Q: What does r2SCAN+rVV10 give for monoclinic ordered Sn₀.₅Si₀.₅O₂ (#3)?
A: The calculated band gap is 1.78 eV.

Q: What does r²SCAN give for the (211) face of cubic Co₄Mn₃Hf (#229)?
A: The work function is 4.07 eV.

Q: What does r2SCAN+U give for HgNi3O4 (Pmmm)?
A: The formation energy is -0.86 eV/atom.

Q: What does rev-vdW-DF2 give for monoclinic (CH₃F)₂(Cl₂) (#12)?
A: The net magnetic moment is 0.00 μB/atom.

Q: What does r²SCAN give for cubic Al₇Co₈V (#221)?
A: The calculated band gap is 0.00 eV.

Q: What does r2SCAN+rVV10 give for Sr2TaP2 (Pnma)?
A: The formation energy is -1.06 eV/atom.

Q: What does G₀W₀@HSE06 give for monoclinic Si₃O₆Br (#12) (start: HSE06)?
A: The least direct gap by G0W0 from HSE06 is 5.78 eV and the excess of the least direct gap over the band gap by G0W0 from HSE06 is 0.00 eV.

Q: What does r²SCAN give for tetragonal Cu₄Co₃ (#139) (remark: the magnetic order is undecided)?
A: The net magnetic moment is 0.00 μB/atom.